Al2Ga2GeO8 (C2/m, monoclinic) / r²SCAN + SOC / valence-band spin splitting Δv 0.00 meV / linear spin-splitting coefficient for holes 0.00 eV Å / conduction band spin-splitting energy 0.00 meV / spin-splitting coefficient αCB 0.00 eV Å
Sr4SbPBr2 (P2/m, monoclinic) / r²SCAN + SOC / valence-band spin splitting Δv 0.00 meV / linear spin-splitting coefficient for holes 0.00 eV Å / conduction band spin-splitting energy 0.00 meV / spin-splitting coefficient αCB 0.00 eV Å
La3Si2O8Cl (C2/c, monoclinic) / r²SCAN + SOC / valence-band spin splitting Δv 0.00 meV / linear spin-splitting coefficient for holes 0.00 eV Å / conduction band spin-splitting energy 0.00 meV / spin-splitting coefficient αCB 0.00 eV Å
zinc phosphate (P-1, triclinic) / r²SCAN + SOC / valence-band spin splitting Δv 0.00 meV / linear spin-splitting coefficient for holes 0.00 eV Å / conduction band spin-splitting energy 0.00 meV / spin-splitting coefficient αCB 0.00 eV Å